Mg2Rh5SnSi2 in P4/mbm; r²SCAN; volume 15.3 Å³/atom
C10H11ClN2OS in P-1, no. 2; r2SCAN+rVV10; volume 10.3 Å³/atom
LiCu2UCl8 in P-1; r2SCAN+U; volume 25.1 Å³/atom
Ba3Bi2Ge2 in Immm, no. 71; r2SCAN+rVV10; volume 36.6 Å³/atom
Ba2GaGe in P21/m, no. 11; r²SCAN; volume 34.4 Å³/atom
AlPt2SiSr in I-4m2, no. 119; r²SCAN; volume 19.3 Å³/atom
Pd12Sn3V in P4/mmm, no. 123; r²SCAN; volume 15.7 Å³/atom
AlFeNiTa in F-43m, no. 216; r²SCAN; volume 13.2 Å³/atom